Computed values

the reaction CHNH2* → CHNH* + H* on Ru/Si-terminated CsCl-type RuSi(110) was studied in harmonic transition-state theory on r2SCAN+rVV10//rev-vdW-DF2 (remark: the same calculation in rev-vdW-DF2 missed its lab check on barriers), where its log10 of the forward rate coefficient in s⁻¹ at 200 °C equals 1.8, its log10 of the forward rate coefficient in s⁻¹ at 300 °C equals 3.7, its log10 of the forward rate coefficient in s⁻¹ at 400 °C equals 5.1 and its log10 kb (s⁻¹ per site, unit coverages) at 300 °C equals 4.5. the reaction Rh(Me-amd)* + H* → Rh* + HMe-amd* on Rh(111) (HMe-amd: N,N'-dimethylacetamidine, Me-amd: N,N'-dimethylacetamidinate) was studied in harmonic transition-state theory on optB88-vdW//rev-vdW-DF2 (remark: the same calculation in rev-vdW-DF2 missed its lab check on barriers; the saddle is only one stage's, and another may be higher; DFT didn't follow the whole path), where its log10 of the forward rate constant in site⁻¹ s⁻¹ at 200 °C and unit coverages equals 7.2, its log10 of the forward rate constant in site⁻¹ s⁻¹ at 300 °C and unit coverages equals 8.4, its log10 of the forward rate constant in site⁻¹ s⁻¹ at 400 °C and unit coverages equals 9.2 and its log10 kb (s⁻¹ per site, unit coverages) at 300 °C equals 11.4. SiH3F* -> SiH2F* + H* on RhSi(011) with the MnP structure, Si-terminated, in the b < a < c setting was studied in harmonic transition-state theory on optB88-vdW//rev-vdW-DF2 (remark: the same calculation in rev-vdW-DF2 missed its lab check on barriers; no saddle was found on the path), where its log10 of the forward rate coefficient in s⁻¹ at 200 °C equals 11.9, its log10 of the forward rate coefficient in s⁻¹ at 300 °C equals 12.4, its log10 of the forward rate coefficient in s⁻¹ at 400 °C equals 12.8, its log10 kb (s⁻¹ per site, unit coverages) at 300 °C equals 4.8 and its log10 of the reaction probability per incident gas molecule at 300 °C equals -0.1. the reaction cyclo[C(CH2CH3)(O)CHCHCHCH]* → (EtCp)* + O* on Ir(111) was studied in harmonic transition-state theory on RPBE//rev-vdW-DF2, where its log10 of the forward rate coefficient in s⁻¹ at 200 °C equals 2.3, its log10 of the forward rate coefficient in s⁻¹ at 300 °C equals 4.2, its log10 of the forward rate coefficient in s⁻¹ at 400 °C equals 5.5 and its log10 kb (s⁻¹ per site, unit coverages) at 300 °C equals 1.9. Within harmonic transition-state theory on r2SCAN+rVV10//rev-vdW-DF2, NH3* → NH2* + H* on Ru(0001) already carrying 9.8 × 10¹⁴ CH/cm² (simulation cell of 1.02 nm² in the surface plane) (remark: the same calculation in rev-vdW-DF2 missed its lab check on clean surfaces' barriers; the barrier may be too high, as the path starts above the reactants' lowest state) is found to have a log10 of the forward rate coefficient in s⁻¹ at 200 °C of 0.7, a log10 of the forward rate coefficient in s⁻¹ at 300 °C of 2.8, a log10 of the forward rate coefficient in s⁻¹ at 400 °C of 4.2 and a log10 kb (s⁻¹ per site, unit coverages) at 300 °C of 1.3. Within harmonic transition-state theory on r2SCAN+rVV10//rev-vdW-DF2, SiH3* → SiH2* + H* on Cu(111) (remark: the same calculation in rev-vdW-DF2 missed its lab check on barriers) is found to have a log10 of the forward rate coefficient in s⁻¹ at 200 °C of 10.1, a log10 of the forward rate coefficient in s⁻¹ at 300 °C of 10.5, a log10 of the forward rate coefficient in s⁻¹ at 400 °C of 10.8 and a log10 kb (s⁻¹ per site, unit coverages) at 300 °C of 10.6. Within harmonic transition-state theory on r2SCAN+rVV10//rev-vdW-DF2, the reaction MoO2Br2* + Si* → MoO2Br* + SiBr* on Si-terminated tetragonal MoSi2(112) (remark: the same calculation in rev-vdW-DF2 missed its lab check on barriers) is found to have a log10 of the forward rate constant in site⁻¹ s⁻¹ at 200 °C and unit coverages of 2.8, a log10 of the forward rate constant in site⁻¹ s⁻¹ at 300 °C and unit coverages of 4.4 and a log10 of the forward rate constant in site⁻¹ s⁻¹ at 400 °C and unit coverages of 5.5. Within harmonic transition-state theory on optB88-vdW//rev-vdW-DF2, Ta(NH2)F4(ads) → TaF4(ads) + NH2(ads) on ε-TaN(10-11) (N termination) (remark: the same calculation in rev-vdW-DF2 missed its lab check on barriers; an earlier saddle may be higher) is found to have a log10 of the forward rate coefficient in s⁻¹ at 200 °C of 7.7, a log10 of the forward rate coefficient in s⁻¹ at 300 °C of 8.7, a log10 of the forward rate coefficient in s⁻¹ at 400 °C of 9.5 and a log10 kb (s⁻¹ per site, unit coverages) at 300 °C of 2.3. Within harmonic transition-state theory on rev-vdW-DF2, the reaction Al(EtCp)Cl2* → AlCl2* + (EtCp)* on Al-terminated RuAl(100) (remark: this method missed its lab check on barriers) is found to have a log10 of the forward rate coefficient in s⁻¹ at 200 °C of 2.8, a log10 of the forward rate coefficient in s⁻¹ at 300 °C of 4.8, a log10 of the forward rate coefficient in s⁻¹ at 400 °C of 6.1, a log10 kb (s⁻¹ per site, unit coverages) at 300 °C of 6.9 and a log10 of the reaction probability per incident gas molecule at 300 °C of 0.0. the reaction Mo(PhEt)2* + O* → Mo(PhEt)* + cyclo[C(CH2CH3)(O)CHCHCHCHCH]* on Mo(110) (PhEt: ethylbenzene) was studied in harmonic transition-state theory on r2SCAN+rVV10//rev-vdW-DF2 (remark: the same calculation in rev-vdW-DF2 missed its lab check on barriers; the path may rise further; only an estimate, as no saddle converged), where its log10 of the forward rate constant in site⁻¹ s⁻¹ at 200 °C and unit coverages equals -3.1, its log10 of the forward rate constant in site⁻¹ s⁻¹ at 300 °C and unit coverages equals -0.4, its log10 of the forward rate constant in site⁻¹ s⁻¹ at 400 °C and unit coverages equals 1.5 and its log10 kb (s⁻¹ per site, unit coverages) at 300 °C equals -14.8. the reaction SiO* → O* + Si* on Al-terminated γ-TiAl(110) was studied in harmonic transition-state theory on optB88-vdW//rev-vdW-DF2 (remark: the same calculation in rev-vdW-DF2 missed its lab check on barriers; the saddle has no imaginary mode on a rigid slab), where its log10 of the forward rate coefficient in s⁻¹ at 200 °C equals 12.4, its log10 of the forward rate coefficient in s⁻¹ at 300 °C equals 12.5, its log10 of the forward rate coefficient in s⁻¹ at 400 °C equals 12.6, its log10 kb (s⁻¹ per site, unit coverages) at 300 °C equals 7.2 and its log10 of the reaction probability per incident gas molecule at 300 °C equals 0.0. the elementary step Ni(CH2CHCH2)(CH2CHCH)* + * → Ni(CH2CHCH2)* + CH2CHCH* on Si-terminated NiSi2(111) was studied in harmonic transition-state theory on r2SCAN+rVV10//rev-vdW-DF2 (remark: the same calculation in rev-vdW-DF2 missed its lab check on barriers), where its log10 of the forward rate coefficient in s⁻¹ at 200 °C equals 11.0, its log10 of the forward rate coefficient in s⁻¹ at 300 °C equals 11.4, its log10 of the forward rate coefficient in s⁻¹ at 400 °C equals 11.6 and its log10 kb (s⁻¹ per site, unit coverages) at 300 °C equals 6.4. the reaction W(CH3C(CH2)(CH3)N)((CH3)3CN)(N(CH3)2)2* → W((CH3)3CN)(N(CH3)2)2* + CH3C(CH2)(CH3)N* on W(110) was studied in harmonic transition-state theory on rev-vdW-DF2 (remark: this method missed its lab check on barriers; no saddle, as the path falls straight to the products), where its log10 of the forward rate coefficient in s⁻¹ at 200 °C equals 9.7, its log10 of the forward rate coefficient in s⁻¹ at 300 °C equals 10.3, its log10 of the forward rate coefficient in s⁻¹ at 400 °C equals 10.7 and its log10 kb (s⁻¹ per site, unit coverages) at 300 °C equals -2.5. the elementary step PH3* → PH2* + H* at the Ni/Si-terminated (111) surface of NiSi was studied in harmonic transition-state theory on r2SCAN+rVV10//rev-vdW-DF2 (remark: the same calculation in rev-vdW-DF2 missed its lab check on barriers), where its log10 of the forward rate coefficient in s⁻¹ at 200 °C equals 10.1, its log10 of the forward rate coefficient in s⁻¹ at 300 °C equals 10.5, its log10 of the forward rate coefficient in s⁻¹ at 400 °C equals 10.8, its log10 kb (s⁻¹ per site, unit coverages) at 300 °C equals 1.4 and its log10 of the reaction probability per incident gas molecule at 300 °C equals 0.0. the elementary step Ti(NH)Cl3* → Ti(NH)Cl2* + Cl* at the N/Ti-terminated (100) surface of TiN was studied in harmonic transition-state theory on RPBE//rev-vdW-DF2, where its log10 of the forward rate coefficient in s⁻¹ at 200 °C equals 5.0, its log10 of the forward rate coefficient in s⁻¹ at 300 °C equals 6.4, its log10 of the forward rate coefficient in s⁻¹ at 400 °C equals 7.4 and its log10 kb (s⁻¹ per site, unit coverages) at 300 °C equals 8.0. the reaction Mo((CH3)3CN)2(N(CH3)2)2(NH)* + H* → Mo((CH3)3CN)2(N(CH3)2)(NH)* + HN(CH3)2* on Mo/N-terminated β-Mo2N(001) was studied in harmonic transition-state theory on optB88-vdW//rev-vdW-DF2 (remark: the same calculation in rev-vdW-DF2 missed its lab check on barriers), where its log10 of the forward rate constant in site⁻¹ s⁻¹ at 200 °C and unit coverages equals -4.3, its log10 of the forward rate constant in site⁻¹ s⁻¹ at 300 °C and unit coverages equals -1.1 and its log10 of the forward rate constant in site⁻¹ s⁻¹ at 400 °C and unit coverages equals 1.1.